{"formula": "second intermediate in the aqueous cleavage of the Si-Ge bond of Si(GeH3)(OH)2-GeH3 (a cluster model of SiGe) by HF with acetic acid", "case": "3 further explicit waters, etchant at 1 mol/L, its parts already together, associative path; at this point: with the bond broken and a new group on the center", "xc": "ωB97M-V/SMD//B3LYP-D4", "IAO atomic charge at the Si centre [e]": 1.61, "net atomic charge of the leaving Ge from IAO population analysis [e]": -0.32, "Wiberg bond order of the new Si–F bond": 0.61}
{"formula": "intermediate state in Si-Ge bond cleavage by OH⁻(aq) in SiGe represented by the cluster SiH2(OH)-Ge(SiH3)3", "case": "3 further explicit waters, etchant at 1 mol/L, direct path with no adduct; at this point: with the bond broken and a new group on the center", "xc": "ωB97M-V/SMD//B3LYP-D4", "IAO atomic charge at the Si centre [e]": 1.37, "net atomic charge of the leaving Ge from IAO population analysis [e]": -0.62}
{"formula": "third transition state in the aqueous cleavage of the Si-Si bond of Si(OH)2-Si on an edge of a ten-atom cage cut from silicon and capped with H, as on a (100) face (a cluster model of silicon) by OH⁻", "case": "3 further explicit waters, etchant at 1 mol/L, associative path; at this point: H transfer", "xc": "ωB97M-V/SMD//B3LYP-D4", "IAO atomic charge at the Si centre [e]": 1.57, "net atomic charge of the leaving Si from IAO population analysis [e]": -0.18}
{"formula": "third transition state in the aqueous cleavage of the Si-Si bond of SiH2(OH)-Si(SiH3)3 (a cluster model of silicon) by OH⁻", "case": "3 further explicit waters, etchant at 1 mol/L, associative path; at this point: H transfer", "xc": "ωB97M-V/SMD//B3LYP-D4", "IAO atomic charge at the Si centre [e]": 1.35, "net atomic charge of the leaving Si from IAO population analysis [e]": -0.30}